{"formula": "SiMe2(NMe2)2 adsorbed on bare Ni(111)", "case": "coverage 1.20 per nm², intact", "xc": "r2SCAN+rVV10", "d_min(N_ads-Ni_surf) [Å]": 2.18, "largest-magnitude change in Si-N bond length on adsorption (signed) [Å]": 0.064, "largest-magnitude change in C-N bond length on adsorption (signed) [Å]": 0.038, "largest-magnitude change in Si-C bond length on adsorption (signed) [Å]": -0.017}